First-principles data

We ran r2SCAN+rVV10 on orthorhombic CoSn3(100) (#64) and found that its electron work function is 4.37 eV.

We ran r2SCAN on the (117) surface of MnFe4 (Fmmm) and found that its electron work function is 4.33 eV.

When tetragonal B3Fe5(001) (#140) is calculated with r2SCAN, the electron work function is 4.87 eV.

When the (001) surface of Y6Ir5 (Immm) is calculated with r2SCAN, the electron work function is 2.88 eV.

When the (201) surface of YPt2Si (Pnma) is calculated with r2SCAN, the electron work function is 4.07 eV.

We ran r2SCAN on orthorhombic GdNiO3(001) and found that its electron work function is 5.55 eV.

We ran r2SCAN on monoclinic P2Pd3Ra(100) (#12) and found that its electron work function is 2.87 eV.

We ran r2SCAN on the (112) surface of Ag2Au2In (C2/c) and found that its electron work function is 4.58 eV.